DFT results

| compound | space group | case | functional | calculated smallest direct gap [eV] |
|---|---|---|---|---|
| tetragonal La₂ScAlO₆ | I4/m | -1% uniaxial strain parallel to [100] | PBEsol | 3.415 |
| monoclinic Li₂TaNbO₆ | C2 | - | revPBE | 3.936 |
| orthorhombic LuAP (LuAlO₃) | Imma | shear strain of +4.5% between the [100] and [010] directions | PBE0@PBE | 7.240 |
| rhombohedral K₃Cu₃As₂ | R-3m | - | GLLB-SC | 2.999 |